Calculated properties

HSE06 gives Sr₂PtO₄ (space group Cmmm) (on the lattice of Ca2PtO4) a calculated E_g of 2.52 eV.
r²SCAN+rVV10 gives IrCo₂Al₃ (space group Cmmm) a calculated E_g of 0.00 eV.
HSE06 gives CaSrBiAsO₆ (space group R3) a calculated E_g of 3.34 eV.
r2SCAN gives CaLiIn5 (space group P4/mmm) (on the lattice of CaZnIn5) a calculated E_g of 0.00 eV.
HSE06 gives Cs₃RbS₂ (space group P4̄m2) a calculated E_g of 2.74 eV.
r2SCAN gives SrCd₄Se₂S₃ (space group Immm) a calculated E_g of 0.77 eV.
Experiment gives Ta2N (phase not stated) a band gap of 0 eV (metallic, no gap). HSE06 predicts that Ta2N (space group P63/mmc) has a calculated E_g of 0.00 eV.
r²SCAN+D3(BJ)-ATM predicts that Cs2HfCl4Br2 (space group I4/mmm) has a calculated E_g of 4.06 eV.
HSE06 gives Rh₅Cd (space group P4/mmm) (+2.4% uniaxial strain along [110], other dimensions held) a calculated E_g of 0.00 eV.
PBEsol predicts that thallium cobalt trichloride (TlCoCl₃) (space group P6₃/mmc) (-0.8% biaxial strain in the (10-10) plane) has a calculated E_g of 0.00 eV.
HSE12s predicts that TiRhCu₂Al₈ (space group P422) has a calculated E_g of 0.00 eV.
B3PW91 predicts that RbLiWO₄ (space group I4̄) (on the lattice of CsLiWO4) has a calculated E_g of 6.55 eV.